When a neutral Sb vacancy defect (VSb) (site 3 of 5) in triclinic Ga6PSb5 in No. 1 (24 atoms per supercell) is calculated with DFT (LDA), the average outward relaxation of the first-neighbor shell around the defect is -0.354 Å and the displacement d_max of the most displaced host atom is 0.753 Å.

When a neutral F vacancy in rutile MgF2 in P42/mnm (under -2.4% of biaxial strain in the (001) plane, 24-atom cell) is calculated with DFT-PBEsol, the average outward relaxation of the first-neighbor shell around the defect is -0.008 Å and the displacement d_max of the most displaced host atom is 0.033 Å.

We ran DFT-PBEsol on a neutral Li-on-Bi antisite (LiBi) in rhombohedral Li2BiSbO6 in No. 146 (40 atoms per supercell) and found that its average outward relaxation of the first-neighbor shell around the defect is -0.058 Å and its displacement d_max of the most displaced host atom is 0.433 Å.

When a neutral Se-on-S antisite (site 1 of 6) in Mo3TaS6Se2 in P3m1 (36-atom cell) is calculated with PBE+D3(BJ), the average outward relaxation of the first-neighbor shell around the defect is 0.044 Å and the displacement d_max of the most displaced host atom is 0.049 Å.

When a neutral Cl-on-As antisite (ClAs) in cubic Ca3AsCl3 in No. 221 (28 atoms per supercell) is calculated with DFT (r2SCAN), the average outward relaxation of the first-neighbor shell around the defect is 0.092 Å and the displacement d_max of the most displaced host atom is 0.092 Å.

We ran DFT-PBEsol on a neutral O vacancy (site 1 of 3) in LaYO3 in C2/m (30-atom cell) and found that its average outward relaxation of the first-neighbor shell around the defect is 0.018 Å and its displacement d_max of the most displaced host atom is 0.100 Å.

When a neutral C vacancy defect (VC) (next to 6 Ta) in monoclinic tetratantalum hafnium pentacarbide in No. 12 (30 atoms per supercell) is calculated with DFT-PBEsol, the average outward relaxation of the first-neighbor shell around the defect is 0.085 Å and the displacement d_max of the most displaced host atom is 0.095 Å.

When a neutral N vacancy (site 2 of 2) in Ti2HfCN2 in Imm2 (30-atom cell) is calculated with DFT (r2SCAN), the average outward relaxation of the first-neighbor shell around the defect is 0.073 Å and the displacement d_max of the most displaced host atom is 0.095 Å.

We ran DFT-PBEsol on a neutral Al vacancy defect (VAl) in trigonal ScIn2Al3N6 in No. 157 (36 atoms per supercell) and found that its average outward relaxation of the first-neighbor shell around the defect is 0.318 Å and its displacement d_max of the most displaced host atom is 0.409 Å.

We ran DFT-PBEsol on a neutral Ni vacancy defect (VNi) in Heusler Ni2MnSi (32 atoms per supercell) and found that its average outward relaxation of the first-neighbor shell around the defect is -0.108 Å and its displacement d_max of the most displaced host atom is 0.223 Å.

We ran DFT (r2SCAN) on a neutral Si vacancy (site 7 of 8) in SiGe in P21 (32-atom cell) and found that its average outward relaxation of the first-neighbor shell around the defect is -0.179 Å and its displacement d_max of the most displaced host atom is 0.348 Å.

We ran DFT-PBEsol on a neutral Br-on-Cl antisite (next to 3 Na and 3 Tl) in Na4TlCl4Br in R-3m (30-atom cell) and found that its average outward relaxation of the first-neighbor shell around the defect is 0.081 Å and its displacement d_max of the most displaced host atom is 0.085 Å.

When a neutral Sn vacancy (site 1 of 2) in Sn2GeSiO8 in Cmm2 (24-atom cell) is calculated with DFT-PBEsol, the average outward relaxation of the first-neighbor shell around the defect is 0.074 Å and the displacement d_max of the most displaced host atom is 0.140 Å.

When a neutral N vacancy (site 2 of 6) in In2Ga3AlN6 in P3m1 (36-atom cell) is calculated with DFT-PBE, the average outward relaxation of the first-neighbor shell around the defect is -0.014 Å and the displacement d_max of the most displaced host atom is 0.301 Å.

When a neutral Ge-on-Zr antisite (GeZr) in scheelite-type zirconium germanate (24 atoms per supercell) is calculated with DFT-PBEsol, the average outward relaxation of the first-neighbor shell around the defect is -0.044 Å and the displacement d_max of the most displaced host atom is 0.207 Å.

We ran DFT-PBE on a neutral Ti vacancy defect (VTi) (site 2 of 2) in tetragonal HfZrTi2O8 in No. 119 (36 atoms per supercell) and found that its average outward relaxation of the first-neighbor shell around the defect is 0.225 Å and its displacement d_max of the most displaced host atom is 0.326 Å.

When a neutral O vacancy defect (VO) (site 2 of 4) in trigonal ordered Mg0.25Zn0.75O in No. 156 (32 atoms per supercell) is calculated with DFT-PBE, the average outward relaxation of the first-neighbor shell around the defect is -0.064 Å and the displacement d_max of the most displaced host atom is 0.301 Å.

When a neutral O vacancy defect (VO) (site 2 of 2) in hexagonal silica in No. 182 (36 atoms per supercell) is calculated with DFT-PBEsol, the average outward relaxation of the first-neighbor shell around the defect is -0.361 Å and the displacement d_max of the most displaced host atom is 0.361 Å.

We ran DFT-PBEsol on a neutral Al vacancy in GaAlP2 in R3m (28-atom cell) and found that its average outward relaxation of the first-neighbor shell around the defect is -0.022 Å and its displacement d_max of the most displaced host atom is 0.554 Å.

We ran DFT-PBE on a neutral Ca vacancy defect (VCa) in tetragonal CaLaAlO4 in No. 107 (35 atoms per supercell) and found that its average outward relaxation of the first-neighbor shell around the defect is 0.140 Å and its displacement d_max of the most displaced host atom is 0.224 Å.

When a neutral S-on-Ga antisite (next to 1 Ga and 3 Se) in Ga2SeS in P-6m2 (32-atom cell) is calculated with r2SCAN+D3(BJ), the average outward relaxation of the first-neighbor shell around the defect is 0.197 Å and the displacement d_max of the most displaced host atom is 0.775 Å.

We ran DFT-PBEsol on a neutral N vacancy defect (VN) (site 3 of 3) in monoclinic ordered Sc0.6Ga0.4N in No. 12 (30 atoms per supercell) and found that its average outward relaxation of the first-neighbor shell around the defect is 0.037 Å and its displacement d_max of the most displaced host atom is 0.083 Å.

When a neutral N-on-P antisite (NP) in rhombohedral GaAlNP in No. 160 (52 atoms per supercell) is calculated with DFT-PBEsol, the average outward relaxation of the first-neighbor shell around the defect is -0.281 Å and the displacement d_max of the most displaced host atom is 0.299 Å.

We ran DFT-PBEsol on a neutral F vacancy defect (VF) in rhombohedral Cs2FCl in No. 166 (-1.2% biaxial epitaxial strain on (0001) (ordered-phase indexing), 28-atom simulation cell) and found that its average outward relaxation of the first-neighbor shell around the defect is 0.172 Å and its displacement d_max of the most displaced host atom is 0.185 Å.

When a neutral O vacancy (site 3 of 3) in In2O3 in R3m (35-atom cell) is calculated with DFT (r2SCAN), the average outward relaxation of the first-neighbor shell around the defect is 0.123 Å and the displacement d_max of the most displaced host atom is 0.265 Å.

When a neutral Ru vacancy in RuWN2 in P3m1 (36-atom cell) is calculated with DFT-PBE, the average outward relaxation of the first-neighbor shell around the defect is 0.207 Å and the displacement d_max of the most displaced host atom is 0.228 Å.

When a neutral Ge vacancy defect (VGe) in chalcopyrite zinc germanium arsenide (32 atoms per supercell) is calculated with DFT-PBE, the average outward relaxation of the first-neighbor shell around the defect is -0.240 Å and the displacement d_max of the most displaced host atom is 0.240 Å.

We ran DFT-PBEsol on a neutral In vacancy defect (VIn) (next to 4 P) in trigonal In3GaP2As2 in No. 156 (32 atoms per supercell) and found that its average outward relaxation of the first-neighbor shell around the defect is -0.249 Å and its displacement d_max of the most displaced host atom is 0.281 Å.

We ran DFT-PBE on a neutral Ag vacancy (9-fold site) in Zr3Ag4Ge2 in P31m (27-atom cell) and found that its average outward relaxation of the first-neighbor shell around the defect is -0.215 Å and its displacement d_max of the most displaced host atom is 0.451 Å.

When a neutral Te vacancy in InGaTe2 in R-3m (28-atom cell) is calculated with DFT (r2SCAN), the average outward relaxation of the first-neighbor shell around the defect is -0.292 Å and the displacement d_max of the most displaced host atom is 0.770 Å.

When a neutral Cu-on-Sr antisite (CuSr) in tetragonal SrCaCu2O4 in No. 139 (32 atoms per supercell) is calculated with DFT-PBE, the average outward relaxation of the first-neighbor shell around the defect is -0.076 Å and the displacement d_max of the most displaced host atom is 0.181 Å.

When a neutral Ge vacancy defect (VGe) in orthorhombic hafnium germanate in No. 65 (24 atoms per supercell) is calculated with DFT-PBE, the average outward relaxation of the first-neighbor shell around the defect is 0.286 Å and the displacement d_max of the most displaced host atom is 0.631 Å.